Simulation summary

wurtzite GaN (P63mc), Be on Ga's site next to In on Ga's site, charge 0, spin 1/2, about C1 symmetry, nucleus: N with 4 Ga at 1.95 to 1.96 Å, 2.98 Å from the atom with the most spin | PBEsol on HSE06 geometries | isotropic ¹⁴N hyperfine coupling a: 2.87 MHz | axial ¹⁴N hyperfine coupling b (A∥ = a + 2b): 2.82 MHz | quadrupole coupling eQVzz/h of ¹⁴N: 0.28 MHz | net spin on the atom (in its Voronoi cell): 0.053 electrons
wurtzite AlN, V_Al-Zn_Al, charge 0, spin 1, about Cs symmetry, nucleus: N with 2 Al at 1.85 Å and 1 Zn at 1.98 Å, 3.51 Å from the atom with the most spin | r²SCAN on HSE06 geometries (remark: the ground state is unsure; may be spin-contaminated; in a test radical the isotropic part was over 25% off the all-electron value) | isotropic ¹⁴N hyperfine coupling a: -20.5 MHz | axial ¹⁴N hyperfine coupling b (A∥ = a + 2b): -16.7 MHz
h-BN (P63/mmc), Mg on B's site next to O on N's site, at the measured lattice, charge +1, spin 1/2, about Cs symmetry, nucleus: N with 3 B at 1.44 to 1.45 Å, 2.43 Å from the atom with the most spin, mean of 2 alike, the higher in isotropic coupling's size of 2 such | DD-PBE0 on HSE06 geometries | isotropic ¹⁴N hyperfine coupling a: 5.35 MHz | axial ¹⁴N hyperfine coupling b (A∥ = a + 2b): 1.71 MHz | quadrupole coupling eQVzz/h of ¹⁴N: 0.18 MHz | net spin on the atom (in its Voronoi cell): 0.027 electrons